Computed values

Zn2VO4 [Imma, no. 74] by r²SCAN => modulus of rigidity (G) 61 GPa, modulus of elasticity in tension 166 GPa
BeGeN2 [Pna21, no. 33] by r²SCAN+U => modulus of rigidity (G) 157 GPa, modulus of elasticity in tension 377 GPa
Ti6CN3 [P21/m] by r²SCAN => modulus of rigidity (G) 121 GPa, modulus of elasticity in tension 306 GPa
Y4BiTe3 [I4/mmm, no. 139] by r²SCAN+D4 => modulus of rigidity (G) 31 GPa, modulus of elasticity in tension 80 GPa
Mn14FeGa [Cmmm] by r²SCAN => modulus of rigidity (G) 54 GPa, modulus of elasticity in tension 135 GPa
calcite-type cadmium carbonate by r²SCAN+rVV10 => modulus of rigidity (G) 37 GPa, modulus of elasticity in tension 99 GPa
arsenopyrite-type rhodium diphosphide by r²SCAN => modulus of rigidity (G) 119 GPa, modulus of elasticity in tension 293 GPa
Dy4CoCu3 [Pmm2, no. 25] by r²SCAN => modulus of rigidity (G) 23 GPa, modulus of elasticity in tension 63 GPa
Cs4Sn2Te7 [C2/c, no. 15] by r²SCAN+rVV10 => modulus of rigidity (G) 6 GPa, modulus of elasticity in tension 16 GPa
NaMo6Se8 [R-3, no. 148] by PBEsol => modulus of rigidity (G) 15 GPa, modulus of elasticity in tension 41 GPa
NiRu3Ga4 [Im-3m] by r²SCAN+rVV10 => modulus of rigidity (G) 107 GPa, modulus of elasticity in tension 277 GPa
Y3Ga3Si [Imm2, no. 44] by r²SCAN => modulus of rigidity (G) 59 GPa, modulus of elasticity in tension 142 GPa
Hf9Re4As [P63/mmc, no. 194] by r²SCAN => modulus of rigidity (G) 68 GPa, modulus of elasticity in tension 177 GPa
GdCrO3 [Pnma] by r²SCAN => modulus of rigidity (G) 102 GPa, modulus of elasticity in tension 261 GPa
BaPdCuAl5 [P4mm, no. 99] by r²SCAN => modulus of rigidity (G) 41 GPa, modulus of elasticity in tension 104 GPa
Hf2(CN2)N2 [P-3m1, no. 164] by r²SCAN => modulus of rigidity (G) 32 GPa, modulus of elasticity in tension 89 GPa